Computed values

Task: estimate the evGW0@r2SCAN result for CsBeAs [P63/mmc].
Answer: calculated band gap 1.23 eV

Task: estimate the HISS result for Ga3AlSbAs3 [Pm].
Answer: calculated band gap 1.23 eV

Task: estimate the HISS result for Na2CuBi [Cmcm].
Answer: calculated band gap 1.12 eV

Q: What does RS-DDH give for Cu2SnCl6 [R3] (+1.5% biaxial strain in the (0001) plane)?
A: The calculated band gap is 2.59 eV.